oxygen vacancy with an added nitrogen atom near the interface of Al2O3 deposited on cation-terminated In0.5Ga0.5As(001), 0.1 Å into the In0.5Ga0.5As from interface 1, the upper cation-terminated (001) face of In0.5Ga0.5As against Al2O3; r²SCAN (remark: one site in one model; shallow levels aren't counted; includes a wider rearrangement of the stack); stable charge across the gap of In0.5Ga0.5As 1 e